Computed values

In2Ti2N (P-3m1) by r²SCAN → total magnetic moment per atom 0.00 Bohr magnetons per atom